Calculated properties

[band alignment in G0W0 (on r2SCAN's bands)] forsterite (Mg2SiO4) (Pnma, No. 62), (1 0 0) facet: G₀W₀ ionization energy (IE) of the lowest-energy facet = 7.79 eV, electron affinity χ of the lowest-energy surface from G_0W_0 = -0.72 eV